DFT results

Ag2PdPt5 in Amm2, #38 by PBEsol => average distance from Pd to its 12 nearest neighbors 2.787 Å
IrMoPd2 in Cmcm, #63 by r²SCAN => average distance from Pd to its 12 nearest neighbors 2.758 Å
PdPtAg10 in C2/m by r²SCAN => average distance from Pd to its 12 nearest neighbors 2.867 Å, average distance from Pt to its 12 nearest neighbors 2.866 Å